First-principles data

- amorphous 2:1:1 indium-gallium-zinc oxide, Zn atom (with a share of the trapped electrons; neighbours O at 1.94, 1.95 and 2.20 Å; nearest metal In at 2.61 Å; 4.12 Å from the defect) at interstitial H (charge -1; as a hydroxyl; nearest metals Ga at 2.4 Å, In at 2.5 Å, Ga at 2.7 Å, Zn at 2.7 Å and In at 2.7 Å): r²SCAN ΔSCF (remark: not checked against measurements; a learned potential made the glass; metals trap two of the electrons, and in HSE06 such forms are almost never as stable as charge +1; includes a lasting rearrangement of the glass; without the cell's charged background, about 0.2 eV higher per unit of positive charge) core-electron binding energy shift ΔCEBE of Zn 2p from the Zn mean in the defect-free film 0.13 eV
- amorphous In-Zn mixed oxide with a molar In-to-Zn ratio of 1:5, nearest metal to an H on metal at an O vacancy holding one H (charge -1; with two electrons trapped on metals): r²SCAN ΔSCF (remark: not checked against measurements; a learned potential made the glass; without the cell's charged background, about 0.2 eV higher per unit of positive charge; most sites may ionize in a larger cell; some sites include a lasting rearrangement of the glass; most sites are probably less stable than at charge +1) mean shift in Zn 2p core-electron binding energy (ΔCEBE) across 16 sites where the atom is zinc, measured from that element's average in the defect-free film 0.19 eV, ΔEB(Zn 2p) relative to the Zn average in the defect-free film (minimum of 16 Zn sites) -0.29 eV, shift in Zn 2p core-electron binding energy (ΔCEBE) from the Zn average of the film without defects, maximum of 16 zinc sites 0.65 eV
- amorphous 1:3:6 indium-gallium-zinc oxide, Zn atom (neighbours O at 1.91, 1.96, 1.98 and 1.99 Å; nearest metal Zn at 2.71 Å; 2.54 Å from the defect) at interstitial H (charge +1; as a hydroxyl; nearest metals Zn at 2.5 Å, Zn at 2.5 Å, Zn at 2.6 Å, Ga at 3.1 Å and In at 3.6 Å): LAK ΔSCF on r²SCAN geometries (remark: not checked against measurements; a learned potential made the glass; includes a lasting rearrangement of the glass; without the cell's charged background, about 0.2 eV higher per unit of positive charge) core-electron binding energy shift ΔCEBE of Zn 2p from the Zn mean in the defect-free film 0.45 eV
- amorphous In-Ga-Zn oxide (In:Ga:Zn = 3:2:1), Zn atom (neighbours O at 1.97, 2.02, 2.05, 2.14 and 2.16 Å; nearest metal In at 2.84 Å), defect-free, quenched sample 4: HSE06 ΔSCF on r²SCAN geometries (remark: not checked against measurements; a learned potential made the glass) core-electron binding energy shift ΔCEBE of Zn 2p from the Zn mean in the defect-free film -0.04 eV
- am-InGaZnO4, Zn atom (neighbours O at 1.86, 1.99, 2.13 and 2.20 Å; nearest metal Ga at 2.91 Å; 2.14 Å from the defect) at an O vacancy (charge +2; the missing O was bonded to 2 Ga and 1 Zn; nearest metals Zn at 2.1 Å, Ga at 2.4 Å, Zn at 2.9 Å, Ga at 2.9 Å and In at 3.1 Å): HSE06 ΔSCF on r²SCAN geometries (remark: not checked against measurements; a learned potential made the glass; without the cell's charged background, about 0.2 eV higher per unit of positive charge) core-electron binding energy shift ΔCEBE of Zn 2p from the Zn mean in the defect-free film 0.47 eV